crystal & space group & case & functional & remark & result \\
\hline
indium gallium zinc oxide & P2/m & antisite zinc on the gallium sublattice adjacent to hydrogen in an interstitial position, Ga and Zn ordered in rows, charge +1, spin 1/2, about C1 symmetry, nucleus: H with 1 O at 0.97 Å, part of the defect, 3.55 Å from the atom with the most spin & HSE06 & - & isotropic component of the ¹H hyperfine tensor -0.02 MHz; ¹H dipolar hyperfine coupling T (A∥ = a$_{iso}$ + 2T) 1.32 MHz; Voronoi atomic spin population ρ 0.000 electrons \\
fluorine-passivated wurtzite ZnO(10$\bar{1}$0) with 11.9 fluorine atoms per nm² & - & reaction Zn(OCH3)2* → Zn vacancy + Zn(OCH3)2(g) at a top Zn atom (originally bonded to 4 F and 1 O), 1.34 nm² cell & ωB97M-V//r2SCAN+rVV10 & not checked against measurements; the surface is metastable, as it has a lower form & etch product desorption energy 3.51 eV \\
4H-carborundum & - & interstitial carbon adjacent to hydrogen in an interstitial position, 4H polytype, charge 0, spin 1/2, about Cs symmetry, nucleus: Si with 4 C at 1.78 to 1.90 Å, 1.78 Å from the atom with the most spin & PBEsol on HSE06 geometries & the isotropic part lacks core polarization & isotropic ²⁹Si hyperfine parameter A$_{iso}$ 20.1 MHz; ²⁹Si dipolar hyperfine coupling T (A∥ = a$_{iso}$ + 2T) -1.71 MHz \\
Cu_3 on TiN(111):NH, with NH in all sites of the next N layer & - & lowest flat-lying form & r2SCAN+rVV10 & a lower flat form between the capping groups may have been missed; an idealized termination & r$_{min}$(Cu-Cu) within the cluster 2.26 Å; shortest bond length to surface H 2.17 Å; Σq_Bader over the cluster atoms -0.38 e; net spin magnetisation of the cluster by Hirshfeld partitioning 0.0 μ_B; binding energy of the cluster to the surface, relative to the free cluster in the same frozen geometry (positive if bound) 1.75 eV \\
t-phase ZrO$_{2}$ (P42/nmc) with 12.5 cation % Al filled layer by layer into adjacent cation planes stacked along [010] of the polar phase and compensating vacancies at 3.12% of the O positions & - & stress-free, Zr28Al4O62 cell & HSE06 & not checked against measurements & theoretical band gap (counting any defect levels) 5.5 eV \\
amorphous phase of In-Ga-Zn-O with 3:2:1 cation stoichiometry & - & O atom (bonded to 2 In and 1 Ga at 1.83 to 2.12 Å), defect-free, quenched sample 2 & r2SCAN with semicore states & such values missed their lab check; a learned potential made the glass & ¹⁷O NMR quadrupolar coupling parameter C_Q 5.74 MHz \\
trisilicon tetranitride & P6$_{3}$/m & β-Si3N4-type structure, in tension along [2-1-10], other stresses relaxed & r2SCAN & - & strain energy at 23.8% tensile strain 502.7 meV/atom; strain energy at 25% tensile strain 515.0 meV/atom \\
isolated neutral Cd–Xe atom pair & - & lowest electronic state found, classical scattering by the repulsive part of the potential, by centre-of-mass energy & scalar-relativistic LDA & not checked against measurements & transport cross section at 100 eV 5.62 Å²; transport cross section at 300 eV 3.63 Å²; transport cross section at 1000 eV 2.07 Å²; transport cross section at 3000 eV 1.11 Å² \\
gas-phase reaction SiH2(NEt2)2 → SiH(NEt2) + HNEt2 & - & - & PBE0-D3(BJ) & - & size of the imaginary frequency along the reaction coordinate at the transition state 1522 cm-1; TS Si-H bond distance (cleaving bond) 1.610 Å; TS Si-N bond distance (cleaving bond) 1.902 Å; transition-state N-H bond length (bond being formed) 1.394 Å \\
H$_{3}$PO$_{4}$ attack on a Si(OH)$_{2}$F-OSiH$_{3}$ cluster representing SiO$_{2}$ with Si–O bond rupture in aqueous medium & - & 3 further explicit waters, etchant at 1 mol/L, associative path & ωB97M-V/SMD//B3LYP-D4 & this method missed its lab check & electronic energy of the reactant complex relative to the isolated reactants -57.8 kJ mol⁻¹; ΔE‡_el (separated reactants → TS1, Si-O bond formation) -35.5 kJ mol⁻¹; ΔE$_{el}$(separated reactants → intermediate adduct) -39.7 kJ mol⁻¹; electronic energy of TS2 (Si-O bond cleavage and H transfer) relative to the separated reactants -3.0 kJ mol⁻¹; E$_{el}$(product complex) − E$_{el}$(separated reactants) -43.5 kJ mol⁻¹ \\
amorphous SiO2 with 4.1 OH per nm² & - & reaction O-H* + RuO4 → O-RuO3(OH)* at a full inhibitor layer of butylphosphonic acid (bound by BuPO3H2 + OH* → PC4H10O3* + H2O; 3.4 per nm²), 1.45 nm² cell & r2SCAN+rVV10 & one patch of a glass that a learned potential made; the slab has a lower form & QTAIM charge of the reacting H atom at the transition state 0.66 e; QTAIM charge of the reacting Ru atom at the transition state 2.44 e \\
Y3Ir & Pnma & r2SCAN structure, axes c < a < b & LAK + Boltzmann transport with a constant relaxation time & the same calculation in r2SCAN missed its lab check on Hall coefficients for a constant mean free path; a component's sign depends on the scattering that is assumed & normal Hall coefficient at 295 K (low field along a, negative for n-type conduction) 9.66 ×10⁻¹⁰ m³/C; ordinary low-field Hall coefficient R$_{H}$ for B ∥ b at 295 K (negative for electrons) -1.55 ×10⁻¹⁰ m³/C; ordinary weak-field Hall coefficient at 295 K with the field along the c axis (negative for electron-like carriers) 10.7 ×10⁻¹⁰ m³/C; direction-averaged ordinary low-field Hall coefficient R$_{H}$ at 295 K (negative for electrons) 6.28 ×10⁻¹⁰ m³/C \\